{"formula": "WB₂ (tungsten boride)", "sg": "No. 166", "xc": "PBEsol", "crystallographic density Dx [g cm⁻³]": 12.37, "formation energy ΔEcp relative to the most competing phases [meV atom⁻¹]": 9, "Fermi-level density of states [per eV per atom]": 0.29, "experiment": "WB2 (hexagonal): density 12.75 g/cm³"}
{"formula": "Ti₂VN₃ (titanium vanadium nitride)", "sg": "No. 71", "xc": "r²SCAN", "crystallographic density Dx [g cm⁻³]": 5.59, "formation energy ΔEcp relative to the most competing phases [meV atom⁻¹]": 22, "cohesive energy (E_coh) [eV atom⁻¹]": 6.46, "Fermi-level density of states [per eV per atom]": 0.48}
{"formula": "YHf2Zr10C8O8", "sg": "R-3m", "xc": "r²SCAN", "crystallographic density Dx [g cm⁻³]": 6.51, "formation energy ΔEcp relative to the most competing phases [meV atom⁻¹]": 120, "cohesive energy (E_coh) [eV atom⁻¹]": 7.52, "Fermi-level density of states [per eV per atom]": 0.12}
{"formula": "AcNi2B2C", "sg": "I4/mmm", "xc": "r²SCAN", "crystallographic density Dx [g cm⁻³]": 8.50, "formation energy ΔEcp relative to the most competing phases [meV atom⁻¹]": 61, "cohesive energy (E_coh) [eV atom⁻¹]": 5.83, "Fermi-level density of states [per eV per atom]": 0.34}
{"formula": "Ba9Zr8TeO27", "sg": "Cm", "xc": "r²SCAN", "crystallographic density Dx [g cm⁻³]": 6.20, "formation energy ΔEcp relative to the most competing phases [meV atom⁻¹]": 27, "cohesive energy (E_coh) [eV atom⁻¹]": 6.58}
{"formula": "AlCd₃Cu₈MoS₄Se₁₂Sn₃", "sg": "No. 6", "xc": "r²SCAN", "crystallographic density Dx [g cm⁻³]": 5.40, "cohesive energy (E_coh) [eV atom⁻¹]": 3.43}
{"formula": "HoCo₂Si₂ (holmium cobalt silicide)", "sg": "No. 139", "xc": "r²SCAN", "crystallographic density Dx [g cm⁻³]": 7.90, "formation energy ΔEcp relative to the most competing phases [meV atom⁻¹]": -95, "Fermi-level density of states [per eV per atom]": 0.42}
{"formula": "Gd₃BiO₆ (gadolinium bismuth oxide)", "sg": "No. 166", "xc": "r²SCAN", "crystallographic density Dx [g cm⁻³]": 8.85, "formation energy ΔEcp relative to the most competing phases [meV atom⁻¹]": 133, "cohesive energy (E_coh) [eV atom⁻¹]": 6.13}
{"formula": "Cs₂HfSb₂ (cesium hafnium antimonide)", "sg": "No. 72", "xc": "r²SCAN+rVV10", "crystallographic density Dx [g cm⁻³]": 4.98, "formation energy ΔEcp relative to the most competing phases [meV atom⁻¹]": 2, "cohesive energy (E_coh) [eV atom⁻¹]": 3.40}
{"formula": "ZnIn₂Se₄ (zinc indium selenide)", "sg": "No. 227", "xc": "r²SCAN+rVV10", "crystallographic density Dx [g cm⁻³]": 5.90, "formation energy ΔEcp relative to the most competing phases [meV atom⁻¹]": 27, "cohesive energy (E_coh) [eV atom⁻¹]": 3.25, "experiment": "ZnIn2Se4 (defect chalcopyrite, I-4): density 5.44 g/cm³"}
{"formula": "Ir₅Si₃ (iridium silicide)", "sg": "No. 55", "xc": "MS2", "crystallographic density Dx [g cm⁻³]": 16.25, "Fermi-level density of states [per eV per atom]": 0.32}
{"formula": "Cs₇Zn₁₂GaSe₁₆ (cesium zinc gallium selenide)", "sg": "No. 1", "xc": "r²SCAN+rVV10", "crystallographic density Dx [g cm⁻³]": 5.05, "formation energy ΔEcp relative to the most competing phases [meV atom⁻¹]": 38, "cohesive energy (E_coh) [eV atom⁻¹]": 3.02}